Calculated properties

Formula; Symmetry; System; Functional; N(E) within ~0.4 eV of E_F [states/eV per atom]
MoSiC₂; P3m1; P replacing C (site 4 of 6), 1 out of 24; DFT-r2SCAN; 0.423
NiCuAl₃; P3m1; -; revPBE; 0.206